Calculated properties

r²SCAN run on Hf3Zr4 [P63/m] finished: reflectivity at 450 nm = 59 %, reflectivity at 550 nm = 62 %, reflectivity at 633 nm = 59 %, reflectivity at 650 nm = 59 %
r²SCAN run on orthorhombic MgRhP [Pnma, no. 62] finished: elastic stiffness constant C11 = 244 GPa, elastic stiffness constant C12 = 78.3 GPa, elastic stiffness constant C13 = 88.3 GPa, elastic stiffness constant C22 = 217 GPa, elastic stiffness constant C23 = 141 GPa, elastic stiffness constant C33 = 238 GPa
r²SCAN run on tetragonal Nb₅VW₄ [P4/mmm, no. 123] finished: density of electronic states at εF = 0.79 per eV per atom
r²SCAN run on tetragonal Ti₆IrCu [I4/mmm, no. 139] finished: Ti 3d contribution to N(EF) in states per eV per Ti atom = 1.03, Ir 5d contribution to N(EF) in states per eV per Ir atom = 0.23, Cu 3d contribution to N(EF) in states per eV per Cu atom = 0.063
r²SCAN run on orthorhombic LaPdGe₂ [Cmcm, no. 63] finished: average interband dielectric loss factor ε″ over the 800–2500 nm band = 30
r2SCAN+rVV10 run on monoclinic K₂NdSmS₄ [P2/m, no. 10] finished: electron effective mass mn* (density of states) = 1.1 m₀, effective density of states in the conduction band at 300 K = 2.9e+19 cm⁻³, splitting between the lowest and second-lowest conduction bands = 0.02 eV, hole mass = 0.91 m₀, valence-band density-of-states effective mass = 1.7 m₀, effective density of states in the valence band at 300 K = 5.6e+19 cm⁻³
r²SCAN run on tetragonal Fe₃Rh₁₂Pt [P4/mmm, no. 123] finished: Fe 3d orbital occupancy per atom = 6.4, occupied Fe 3d band center relative to the Fermi level = -3.67 eV, Rh 4d orbital occupancy per atom = 8.2, occupied Rh 4d band center relative to the Fermi level = -2.89 eV, Pt 5d orbital occupancy per atom = 8.8, occupied Pt 5d band center relative to the Fermi level = -3.96 eV
r2SCAN+rVV10 run on RbNaTeBr6 [P312] finished: effective hole mass parallel to the ab plane = 24 m₀, hole mass parallel to the c-axis = 6.8 m₀
r²SCAN run on RbAu3Ga2 [Pnma] finished: volume-normalised absorption cross-section of a small spherical particle in water over 400–700 nm = 20 μm²/μm³, volume-normalised absorption cross-section of a small spherical particle in water over 700–1350 nm = 5.3 μm²/μm³
r2SCAN+rVV10 run on monoclinic C₈H₁₆CuF₆N₄O₄V [P2/c, no. 13] finished: total magnetic moment per atom = 0.0 μ_B/atom
r2SCAN+rVV10 shifted to the HSE06 gap run on Tl3SBr [C2/m] finished: RI at 589 nm (vibration direction 40° from a) = 3.31, refractive index at 589 nm at 26° to the c axis = 3.45, RI at 589 nm (along b) = 3.91
r²SCAN run on cubic La₂ZnSn [Fm3̄m, no. 225] finished: ε′(633 nm) = 2.7, ε2 at 633 nm = 20
r²SCAN run on tetragonal Sc₄AgZn₃ [P4/mmm, no. 123] finished: elastic stiffness constant C11 = 116 GPa, elastic stiffness constant C12 = 68.9 GPa, elastic stiffness constant C13 = 66.7 GPa, elastic stiffness constant C33 = 118 GPa, elastic stiffness constant C44 = 67.2 GPa, elastic stiffness constant C66 = 67.6 GPa
r²SCAN run on monoclinic Sc₂Mn₂C₃ [C2/m, no. 12] finished: average net Bader charge per Sc atom = 1.69 e, average net Bader charge per Mn atom = 0.81 e, average net Bader charge per C atom = -1.67 e
r2SCAN+rVV10 run on monoclinic Ba₃B₂Se₆ [C2/m, no. 12] finished: mh* along a = 0.34 m₀, hole effective mass along the b axis = 0.42 m₀
r²SCAN run on PdAl2 [I4/mmm] finished: density of electronic states at εF = 0.21 per eV per atom
r²SCAN run on rhombohedral Ni₂Cu₆Au [R3̄m, no. 166] finished: N(EF) with SOC = 0.42 per eV per atom
r2SCAN+rVV10 run on orthorhombic BaSrMgP₂ [Cmc2₁, no. 36] finished: absolute value of the nuclear quadrupole coupling constant of strontium = 49.4 MHz, highest nuclear quadrupole resonance frequency of strontium = 8.14 MHz, Vzz at the Mg nucleus = -0.88 ×10²¹ V/m², electric field gradient asymmetry η at the magnesium nucleus = 0.69, absolute value of the nuclear quadrupole coupling constant of magnesium = 4.26 MHz, highest nuclear quadrupole resonance frequency of magnesium = 1.18 MHz
r²SCAN run on monoclinic SrAuZn [C2/m, no. 12] finished: energy width ΔE of the hyperbolic window = 0.00 eV, average interband dielectric loss factor ε″ over the 800–2500 nm band = 29
r²SCAN run on hexagonal Sc₆MoSb₂ [P6̄2m, no. 189] finished: volume per atom = 23 A^3/atom
r2SCAN + spin-orbit coupling run on monoclinic C₁₀H₁₅N₃O₅ [P2₁, no. 4] finished: VB spin splitting = 0.00 meV, spin-splitting energy ΔE (CB) = 0.00 meV
r²SCAN run on monoclinic Fe₃NiRh₆ [P2₁/m, no. 11] finished: nearest-neighbour bond length d(Ni–Rh) = 2.53 Å, nearest-neighbour bond length d(Fe–Rh) = 2.55 Å, nearest-neighbour Rh–Rh distance = 2.61 Å
r²SCAN run on cubic CuCo₅Te₈ [F4̄3m, no. 216] finished: elastic stiffness constant C11 = 121 GPa, elastic stiffness constant C12 = 48.8 GPa, elastic stiffness constant C44 = 35.5 GPa
r2SCAN+U run on tetragonal BaTbMn₂O₅ [P4/nmm, no. 129] finished: Vzz at the Ba nucleus = 10.9 ×10²¹ V/m², electric field gradient asymmetry η at the barium nucleus = 0.00, absolute value of the nuclear quadrupole coupling constant of barium = 62.3 MHz, highest nuclear quadrupole resonance frequency of barium = 31.2 MHz